Ag13Zn2 (space group C2/m) by r2SCAN+rVV10 => net magnetization 0.00 μ_B/atom
La<sub>3</sub>Ni<sub>6</sub>Al<sub>2</sub> (space group Im-3m, cubic) by r²SCAN => largest atom-resolved magnetic moment 0.08 μ_B, saturation magnetisation μ_0M_s 0.09 T, unsigned degree of spin polarisation at E<sub>F</sub> 33 %, energy change from FM to the most stable non-FM ordering 5 meV per magnetic atom
Ni8TiSn7(BO3)16 (space group R-3) by r2SCAN+U (remark: the magnetic order is undecided) => net magnetization 0.00 μ_B/atom
CuGa15Bi8P8 (space group C2) by r2SCAN+rVV10 => net magnetization 0.00 μ_B/atom
C15b ZrNi<sub>5</sub>, (331) face by r²SCAN => surface formation energy 2.50 J m-2
Cd<sub>8</sub>Zn<sub>3</sub>PdTe<sub>12</sub> (space group P1, triclinic) by r2SCAN+rVV10 => net magnetization 0.00 μ_B/atom
α-Sc, (10-12) face by r²SCAN => work function 3.18 eV; vs experimental value: Sc (hcp, P63/mmc): work function = 3.5 eV
Mg<sub>2</sub>HgTe<sub>3</sub> (space group Cc, monoclinic), (010) face by RPBE (remark: relaxed again to a volume 8% larger than its try's) => E<sub>ads</sub>(H) from RPBE 1.27 eV